| Formula | Space group | System | Functional | Remark | Result |
|---|---|---|---|---|---|
| amorphous In-Ga-Zn-O (In:Ga:Zn = 1:1:2) | - | O atom (of a hydroxyl; neighbours Ga at 1.85 Å (which has 4 O), Zn at 2.20 Å (4 O), In at 2.22 Å (5 O); H at 1.015 Å; 1.01 Å from the defect) at interstitial H (charge +1; as a hydroxyl; nearest metals Ga at 2.5 Å, In at 2.7 Å, Zn at 2.7 Å, Zn at 2.7 Å and Zn at 2.9 Å) | HSE06 on r²SCAN geometries | such values missed their lab check; a learned potential made the glass | ¹⁷O quadrupole coupling C_Q (eQV_zz/h) -4.55 MHz; EFG asymmetry parameter η 0.66 |
| monoclinic Ga2O3 | - | In–vacancy complex (In_{Ga}–Vac_{Ga}), q = -3, on the Ga site (4 O, 1.84–1.87 Å), the Ga site (4 O, 1.84–1.87 Å), the Ga site (4 O, 1.84–1.87 Å) and the Ga site (6 O, 1.94–2.08 Å) | r2SCAN meta-GGA | such values missed their lab check | O 1s binding-energy shift from the defect-free crystal in the initial-state approximation (average of 2 atoms 3.4 Å from the defect center) -1.44 eV; O 1s XPS binding energy shift from the pristine host (initial-state approximation, one atom 3.9 Å away from the defect center) -0.81 eV; O 1s XPS binding energy shift from the pristine host (initial-state approximation, one atom 5.0 Å away from the defect center) -2.45 eV; O 1s XPS binding energy shift from the pristine host (initial-state approximation, one atom 5.5 Å away from the defect center) -2.11 eV |
| fully OH-covered Si-face 4H-SiC(0001) surface (one OH on each surface Si) | - | gain peak (mostly the O-H stretch of weakly hydrogen-bonded OH bonded to Si) in the infrared difference spectrum (after less before, reacting groups only, field normal to the surface, 20 cm-1 line width) of the step O-H* + Hf(NMe2)4 → O-Hf(NMe2)3* + HNMe2, lateral cell size 1.0 nm² | r²SCAN+rVV10 | an idealized termination; the product may have lower forms | ω_harm 3702 1/cm |
| hexagonal GaN | - | Ca–S complex (Ca_{Ga}–S_{N}), total magnetization (μB): 1 for q = +1, 0 for q = 0 | DD-r²SCAN | such values missed their lab check | lattice relaxation energy in charge state +1, starting from the relaxed structure of charge state 0 0.53 eV; Huang-Rhys parameter for charge state +1, from the relaxed geometry of charge state 0 14; effective phonon frequency ħΩ for charge state +1 in the +1/0 configuration coordinate diagram 31 meV; lattice relaxation energy in charge state 0, starting from the relaxed structure of charge state +1 0.67 eV; Huang-Rhys parameter for charge state 0, from the relaxed geometry of charge state +1 17; effective phonon frequency ħΩ for charge state 0 in the +1/0 configuration coordinate diagram 35 meV |
| monoclinic HfO2 | - | Sn–W complex (Sn_{Hf}–W_{Hf}), charge -1, spin 1/2, about C1 symmetry, nucleus: O with 1 W at 2.12 Å, 2 Hf at 2.14 to 2.21 Å and 1 Sn at 2.38 Å, 2.12 Å from the atom with the most spin | r²SCAN on HSE06 geometries | this charge is never the stable one; may be spin-contaminated; in a test radical the isotropic part was over 25% off the all-electron value | ¹⁷O A_iso 46.0 MHz; anisotropic ¹⁷O hyperfine coupling constant b (A∥ = a + 2b) 8.34 MHz |
| the reaction H2* + F* → HF* + H* on Si-terminated Mo5Si3(110) | - | - | RPBE//rev-vdW-DF2 | DFT didn't follow the whole path | E_act vs. separately adsorbed reactants 1.08 eV |
| gas-phase dissociative ionization e⁻ + Co(CO)(NO)(thf) → Co(NO)(thf)⁺ + CO + 2 e⁻ | - | thf: tetrahydrofuran | B2GP-PLYP-D3(BJ)//ωB97X-D3(BJ) | not checked against measurements; a ground state's spin is unsure | thermochemical onset at 0 K 7.25 eV |
| amorphous In-Ga-Zn-O (In:Ga:Zn = 2:3:1) | - | In atom (bonded to 5 O; to 6 O without the defect; 3.72 Å from the defect) at an O vacancy holding one H (charge +1; as H on metal; the missing O was bonded to 1 In, 2 Ga and 1 Zn; nearest metals Ga at 1.8 Å, Zn at 2.2 Å, In at 2.4 Å, Ga at 3.1 Å and Zn at 3.5 Å) | r2SCAN meta-GGA | such values missed their lab check, which had only other elements; a learned potential made the glass; includes a lasting rearrangement of the glass | C_Q(¹¹⁵In) 145 MHz; EFG asymmetry parameter η 0.18 |
| CO on CO-precovered Rh(211) (precoverage 9.4 nm⁻²) | - | simulation cell of 1.07 nm² in the surface plane | RPBE//rev-vdW-DF2 | the same calculation in rev-vdW-DF2 missed its lab check on clean surfaces | adsorption energy, with more negative values meaning stronger binding -0.76 eV; change in E_ads with respect to the pristine surface (positive = less strongly bound) 1.00 eV |
| diamond cubic Si | Fd-3m, cubic | Zn–Cu complex (Zn_{Si}–Cu_{i}), total magnetization (μB): 2 for q = +1, 1 for q = 0 | r2SCAN meta-GGA | the spin is unsure; the carrier changes its orbital on the way; one charge would lose its carrier to a band; depends on the cell's size; such barriers missed their lab check, and real ones can be far lower | E_b (Marcus), hole capture, q = 0 0.08 eV |
| oxygen interstitial close to the amorphous Al2O3/amorphous InGaZnO4 interface | - | 1.5 Å into the amorphous InGaZnO4 from interface 2, bonded to 1 In + 2 O at charge +2, bonded to 1 Al + 1 Ga + 1 In + 1 Zn at charge -2 | HSE06 hybrid DFT | one site in one model; a metastable level; the glass itself may hold the carrier; its depth differs with its charge; this method missed its lab check; includes rebonding | configuration-coordinate difference ΔQ between the 0 and -1 charge states 14.1 amu^½ Å |
| reaction SiH3CH3* → CH3* + SiH3* on Si-terminated CoSi2(111) precovered with 3.4 (EtCp) per nm² | - | simulation cell of 1.49 nm² in the surface plane | harmonic transition-state theory on r²SCAN+rVV10//rev-vdW-DF2 | the same calculation in rev-vdW-DF2 missed its lab check on clean surfaces' barriers; the layer has a lower arrangement that the search missed; only an estimate, as no saddle converged | log10 of the forward rate coefficient in s⁻¹ at 200 °C -23.1; log10 of the forward rate coefficient in s⁻¹ at 300 °C -17.0; log10 of the forward rate coefficient in s⁻¹ at 400 °C -12.7; base-10 logarithm of the reaction probability per incident gas molecule at 300 °C, if not blocked by the layer -29.4 |
| ZrN | Fm-3m, cubic | Br in an interstitial position (Br_{i}), lowest-energy site, kick-out configuration with Br on the N site, Br coordinated by 4 N and 6 Zr, host N displaced from lattice sites, Br referenced to Br2 gas | RPBE on rescaled r²SCAN geometries | not checked against measurements; the small cell strains the interstitial, raising its energy | heat of solution without zero-point correction 8.98 eV; solution energy including r2SCAN zero-point energy 9.02 eV |
| Ni3Si | Pm-3m, cubic | I in an interstitial position (I_{i}), I kicks out one Si and occupies its site, I2 partial pressure of 1 bar, neglecting compound formation | PBEsol on rescaled r²SCAN geometries | not checked against measurements; the lowest interstitial has a host atom off its site, which may take a high barrier to reach; the whole cell distorts with the interstitial, so it may depend much on the cell's size; the small cell strains the interstitial, raising its energy | log10 of the iodine solubility (atoms per host atom) at 100 °C -103.0; log10 of the iodine solubility (atoms per host atom) at 400 °C -58.7; log10 of the iodine solubility (atoms per host atom) at 800 °C -38.1 |
| single adsorbed nickel atom on (111)-oriented iridium strained 1.5% in biaxial tension | - | - | RPBE | not checked against measurements; functionals disagree on its spin | lowest hopping diffusion barrier 0.235 eV |
| O vacancy near the interface of SiO2 on the polar faces of Al0.25Ga0.75N | - | 5.9 Å into the amorphous SiO2 from interface 1, the metal face, (0001), of Al0.25Ga0.75N against SiO2, total charge 0, reaction: among the atoms of Si-Si + H2, a step that breaks H-H and forms Si-H and Si-H | r²SCAN + transition-state theory with a kT/h prefactor | one path at one site in one model; a more direct path may be much lower; may include a change elsewhere in the stack; not checked against measurements | log10 of the reverse-reaction rate per second with zero-point vibrational energy correction, 125 °C -41.8; log10 of the reverse-reaction rate per second with zero-point vibrational energy correction, 400 °C -19.2 |